Simulation summary

## antiperovskite Mn3InN (Pm-3m)
DFT-r2SCAN results
minimum optical phonon frequency ω_min at the Γ point (imaginary modes negative): 156.8 cm-1

## Fe2Co4NiPtB4 (Amm2)
HISS results
net magnetization: 1.05 μB/atom